Simulation summary

| crystal | space group | case | method | surface energy per unit area [J/m^2] |
|---|---|---|---|---|
| Ca2AgSbO6 | P21/m, No. 11 | (120) slab | r2SCAN+rVV10 | 1.4 |
| TaMn2B4 | Immm, No. 71 | (112) slab | r²SCAN | 2.4 |
| HgN3 | P21/c, No. 14 | (010) slab | r2SCAN+rVV10 | 0.3 |
| Nb2W3Mo4 | P-3m1 | (01-16) surface | r²SCAN | 3.3 |
| ordered BeSnAs0.5P1.5 | C2, No. 5 | (001) slab | r²SCAN | 1.0 |
| Si2BAs | I-42d | (100) surface | r²SCAN | 1.6 |
| Mg8Hg3GeS12 | P1, No. 1 | (001) slab | r²SCAN | 0.3 |
| Co2AlSn2 | P-3m1, No. 164 | (0001) slab, without spin polarization | r²SCAN | 0.8 |